Simulation summary

4H-SiC, Mo-for-Si substitution, 4H polytype, charge +1, spin 1/2, on the quasi-cubic site of Si, about Cs symmetry, nucleus: C with 3 Si at 1.89 to 1.91 Å and 1 Mo at 2.01 Å, 2.01 Å from the atom with the most spin by DD-PBE0 on HSE06 geometries -> ¹³C isotropic hyperfine parameter a_iso -14.3 MHz, ¹³C anisotropic hyperfine parameter b (A∥ = a + 2b) 1.93 MHz, Voronoi atomic spin population ρ 0.020 electrons